{"compound": "RbGdSe2", "space_group": "R-3m", "method": "r²SCAN+rVV10", "VBM-referenced center of mass of the occupied Se 4p partial DOS [eV]": -1.42}
{"compound": "Cu2CdGeTe3Se", "space_group": "Cm", "method": "r²SCAN+rVV10", "VBM-referenced center of mass of the occupied Se 4p partial DOS [eV]": -3.85}
{"compound": "Tl5AuBr8", "space_group": "I-4", "method": "r²SCAN+rVV10", "VBM-referenced center of mass of the occupied Br 4p partial DOS [eV]": -2.14}
{"compound": "As2Te2S", "space_group": "R-3m", "method": "r²SCAN+rVV10", "VBM-referenced center of mass of the occupied Te 5p partial DOS [eV]": -2.71, "S 3p electron count per atom (filled states)": 4.5, "VBM-referenced center of mass of the occupied S 3p partial DOS [eV]": -3.05}
{"compound": "Rb2SiBrCl5", "space_group": "I4mm", "method": "r²SCAN+rVV10", "VBM-referenced center of mass of the occupied Cl 3p partial DOS [eV]": -2.03}
{"compound": "Ge2TeSe", "space_group": "R-3m", "method": "r2SCAN", "VBM-referenced center of mass of the occupied Te 5p partial DOS [eV]": -3.34, "Se 4p electron count per atom (filled states)": 4.3, "VBM-referenced center of mass of the occupied Se 4p partial DOS [eV]": -3.66}
{"compound": "LiTlBaBr4", "space_group": "P21/m", "method": "r²SCAN+rVV10", "VBM-referenced center of mass of the occupied Br 4p partial DOS [eV]": -1.25}
{"compound": "SnV2Br6", "space_group": "C2/m", "method": "r²SCAN+U+rVV10", "VBM-referenced center of mass of the occupied Br 4p partial DOS [eV]": -3.33}
{"compound": "TiSiTe6", "space_group": "C2/m", "method": "r²SCAN+rVV10", "VBM-referenced center of mass of the occupied Te 5p partial DOS [eV]": -3.01}
{"compound": "RbHgUCl6", "space_group": "P-31c", "method": "r²SCAN+rVV10", "VBM-referenced center of mass of the occupied U 5f partial DOS [eV]": -1.98, "Cl 3p electron count per atom (filled states)": 5.3, "VBM-referenced center of mass of the occupied Cl 3p partial DOS [eV]": -3.15}
{"compound": "MnPaSe3", "space_group": "Cmcm", "method": "r2SCAN", "VBM-referenced center of mass of the occupied Se 4p partial DOS [eV]": -3.64}
{"compound": "Rb3AlBi2", "space_group": "Ibam", "method": "r²SCAN+rVV10", "VBM-referenced center of mass of the occupied Bi 6p partial DOS [eV]": -1.24}
{"compound": "AlMo4Te4Se4", "space_group": "F-43m", "method": "r2SCAN", "VBM-referenced center of mass of the occupied Te 5p partial DOS [eV]": -2.82, "Se 4p electron count per atom (filled states)": 4.2, "VBM-referenced center of mass of the occupied Se 4p partial DOS [eV]": -3.45}
{"compound": "BiTeBr", "space_group": "P63mc", "method": "r²SCAN+rVV10", "VBM-referenced center of mass of the occupied Te 5p partial DOS [eV]": -1.84, "Br 4p electron count per atom (filled states)": 5.4, "VBM-referenced center of mass of the occupied Br 4p partial DOS [eV]": -2.48}
{"compound": "CsSbS2", "space_group": "P21/c", "method": "r²SCAN+rVV10", "VBM-referenced center of mass of the occupied S 3p partial DOS [eV]": -1.94}
{"compound": "AgIn3As2S2", "space_group": "P-4m2", "method": "r²SCAN+rVV10", "VBM-referenced center of mass of the occupied As 4s partial DOS [eV]": -10.75, "As 4p electron count per atom (filled states)": 3.8, "VBM-referenced center of mass of the occupied As 4p partial DOS [eV]": -2.72, "S 3p electron count per atom (filled states)": 4.8, "VBM-referenced center of mass of the occupied S 3p partial DOS [eV]": -3.10}